Formula & Symmetry & System & Method & Remark & Result \\
\hline
sinoite (Si2N2O) & - & P-for-Si substitution, 0 charge state, S = 1/2, symmetry close to C1 & PBEsol on HSE06 geometries & this charge is never the stable one & spin population summed over all N atoms 0.31 electrons; spin population summed over all O atoms 0.19 electrons; spin population summed over all P atoms 0.43 electrons; spin population summed over all Si atoms 0.07 electrons \\
beta-Si3N4 & P63/m & P on Si's site next to a vacancy of N, charge +1, spin 1/2, on the N site with 3 Si at a mean 1.74 Å, about C1 symmetry & DFT-HSE06 & this charge is never the stable one & spin population summed over all N atoms 0.34 electrons; spin population summed over all P atoms 0.28 electrons; spin population summed over all Si atoms 0.38 electrons \\